Calculated properties

At the PET-MAD-S 1.6 (machine-learned potential) level, Pd2PtCo3O6 (C2/m) shows an average volume per atom of 10 A^3/atom.
At the PET-OMat-S (machine-learned potential) level, Sr4ZrTiMn2O12 (I4/mmm) (remark: not the ground state; doubtful: the cell and its end members may not have kept one structure) shows a mixing energy relative to Sr2TiMnO6 and Sr2ZrMnO6 in the P4/mmm structure of -2.212 meV atom⁻¹.
According to PBE, As substituting for O (site 2 of 3) in orthorhombic tridymite (SiO2) (C2221) (12.5% As) has a total spin moment per cell of 1 μB and a largest atomic spin magnetic moment of 0.329 μB.
At the PET-OMat-S (machine-learned potential) level, the (10-10) surface of CsCdBr3 (P63/mmc) (6.6 Å film) shows a surface energy of 0.1 J/m².
According to PBE+D3(BJ), zinc-blende mercuric selenide(110) (F-43m, No. 216) (8.9 Å thick) (remark: doubtful: it includes the strain energy of another functional's geometry) has a surface energy of 0.3 J/m².
At the LDA level, a (001) film of RhCo (about 8 Å thick ({10-11} on the underlying hexagonal axes), with Pt for the outermost Co) shows a net magnetic moment μ of 0.6 μ_B/atom.
According to HSE06@PBE, neutral antisite S on the Se sublattice (S_Se) (site 1 of 3) in In4Se3S (P3m1, No. 156) (simulation box of 32 atoms) has a calculated max. energy gap near EF of 1.130 eV and a calculated energy of the lowest unoccupied state relative to the highest occupied state of 1.130 eV.
According to PBEsol, a (0001) slab of 4H diamond (carbon) (P63/mmc, No. 194) (H-terminated 16.5 Å slab) has a γ (relative to bulk and molecular H2) of -0.994 J/m².
According to PBEsol, chalcopyrite CaGeN2(110) (3.8 Å thick) has an IP of 4.4 eV.
At the PBEsol level, a neutral N monovacancy (V_N) (site 5 of 8) in GeSi5N8 (Pm, No. 6) (28-atom cell, μi = μi(pure element)) (remark: doubtful: it includes the strain energy of another functional's geometry) shows an E_form of 5.8 eV.
According to PBEsol, N substituting for C (N_C) in TaScC2 (R-3m, No. 166) (sublattice concentration 1/14) has a cell length a of 3.166 Å, a unit-cell edge length c of 15.73 Å, a ⟨d⟩ from the doped site to its 6 NNs of 2.253 Å and a volume change per atom of -0.443 %.
At the LDA+SOC level, a sheet of MoReS4 (Pm) (1 layer) shows a work function φ of 4.8 eV.